[r2SCAN meta-GGA] orthorhombic CaPbSr in Pnma, no. 62, element: Sr: r2SCAN ω_min over optical modes at Γ and cell-doubling modes = 31 cm-1
[r2SCAN meta-GGA] hexagonal CsIrS2 in P63/mmc, no. 194: r2SCAN ω_min over optical modes at Γ and cell-doubling modes = 24 cm-1
[r2SCAN meta-GGA] Cs3AgO in P63/mmc, element: Ag: r2SCAN ω_min over optical modes at Γ and cell-doubling modes = 11 cm-1